DFT results

formula  system  functional  remark  transition level above valence band of 4H-SiC (+2/0) [eV]
near-interface Si vacancy at nitrided SiO2 on the polar faces of 4H-SiC  1.3 Å into the 4H-SiC from interface 2, the C face, (000-1), of 4H-SiC against nitrided SiO2, at a site bonded to 2 C + 2 N  DFT (r2SCAN)  one site in one model; the defect moves or rebonds away from this site; includes a wider rearrangement of the stack; not converged with the cell's size; the same calculation in HSE06 missed its lab check  1.10